Simulation summary

formula & symmetry & system & method & remark & substitution energy E$_{sub}$ [eV] \\
\hline
BiY$_2$O$_2$ & I4/mmm, No. 139 & hafnium dopant on a bismuth site, on 1 of 5 sublattice sites & DFT-HSE06 & - & 2.72 \\
YScN2 & P2/m & P substituting for N (site 2 of 4), 1 in 12 & optB88-vdW & doubtful: it includes the strain energy of another functional's geometry & 2.58 \\
cubic Zr$_3$N$_4$ & - & indium dopant on a zirconium site, on 1 of 12 sublattice sites & r2SCAN+SOC & - & 6.15 \\
Al$_3$Ga$_5$As$_7$Sb & Pm, No. 6 & beryllium dopant on an aluminum site (site 1 of 3), on 1 of 6 sublattice sites & PET-MAD-S 1.6 (machine-learned potential) & - & 0.81 \\
Zr$_3$C$_2$Sn & P6$_3$/mmc, No. 194 & molybdenum dopant on a zirconium site (3-fold site), on 1 of 18 sublattice sites & MS-PBEl & doubtful: it includes the strain energy of another functional's geometry & 2.20 \\
Sn$_6$GaBa$_2$ & Fm$\bar{3}$m, No. 225 & silicon dopant on a gallium site, on 1 of 4 sublattice sites & PET-MAD-S 1.6 (machine-learned potential) & - & 1.12 \\
Y$_3$SbO$_7$ & Cmcm, No. 63 & scandium dopant on an yttrium site (8-fold site), on 1 of 12 sublattice sites & DFT-HSE06 & - & 1.01 \\
La4PtSeS2 & P2/m & Br substituting for S (site 1 of 2), 1 in 8 & DFT-r2SCAN & - & 1.54 \\